Computed values

Q: What does vdW-DF3-opt1 give for CdCo<sub>2</sub>P<sub>2</sub> [I4/mmm, #139] (ε<sub>biax</sub> = +1.5% in the (100) plane)?
A: The V/N is 13.4 Å³/atom.

Q: What does DFT-r2SCAN give for HfTiSi2 [Pmn21]?
A: The V/N is 15.8 Å³/atom.

Q: What does DFT-PBEsol give for Gd3YO [Pm-3m] (at 0.5 GPa)?
A: The V/N is 23.4 Å³/atom.

Q: What does DFT-HSE06 give for YScGe2O7 [C2] (-1.6% biaxial strain in the (001) plane)?
A: The V/N is 12.9 Å³/atom.

Q: What does DFT-PBEsol give for Hg<sub>2</sub>SnSiP<sub>4</sub> [I-4, #82]?
A: The V/N is 22.9 Å³/atom.

Task: estimate the HISS+SOC result for La<sub>6</sub>Cu<sub>2</sub>SiGeSe<sub>14</sub> [P3, #143].
Answer: V/N 25.6 Å³/atom

Task: estimate the DFT-r2SCAN result for VAlO3 [R-3].
Answer: V/N 9.3 Å³/atom

Q: What does DFT (LDA) give for Ni<sub>2</sub>Si<sub>3</sub> [P6<sub>3</sub>/mmc, #194]?
A: The V/N is 12.6 Å³/atom.